DFT results

formula, symmetry, system, theory, result
Mg6PtIn2, P31m, "Ag substituting for In, 1 in 12", HSE, substitution energy E_sub 0.03 eV
Ga2AlN3, Pm, "neutral Ga vacancy (site 4 of 4), 48-atom cell, from the pure elements", r²SCAN, formation energy 7.42 eV
ZrCu4Al, "F-43m, #216", -, DFT-LDA, DOS within ~0.4 eV of E_F 0.571 states/eV per atom
PtNiSi2, "P21/m, #11", -, r²SCAN, bulk elastic modulus 188 GPa